Computed values

* bilayer of MoSSe (S-Mo-Se from the bottom) on WSe2 in AbA AbA stacking, site order bottom to top, uppercase = anion, coherently strained layers: r2SCAN+rVV10 (remark: not checked against measurements) energy difference ΔE with respect to the AbA BcB stacking order 76.02 meV per unit cell, interlayer distance between facing atomic planes 3.783 angstrom, electrostatic potential offset between vacuum plateaus (top minus bottom) 667.4 mV